When a vacancy on the oxygen sublattice in LaSb5O12 (R-3m, rhombohedral) (site 18h at 0.13 0.87 0.72) is calculated with r2SCAN with HSE06 band edges (remark: further charges may be stable), the unpaired electrons (charge +2) is 0.00, the unpaired electrons (charge 0) is 0.00, the unpaired electrons (charge -1) is 1 and the unpaired electrons (charge -2) is 0.00. We ran r2SCAN with HSE06 band edges on C on N's site in BeAl2SiN4 (I-42m) and found that its unpaired electrons (charge +3) is 0.00, its unpaired electrons (charge +1) is 2, its unpaired electrons (charge 0) is 1 and its unpaired electrons (charge -1) is 0.00.